Computed values

| formula | functional | relative energy (starting structure = 0) [eV] |
|---|---|---|
| Si:N (3 N added, 1 Si removed, charge +1, geometry 996176) | PBEsol | -0.47 |
| HfO2: polar orthorhombic HfO2 with 1 O and 2 Ti added, and 2 Hf removed, in charge state −2, structure 932e7e | PBEsol | -0.28 |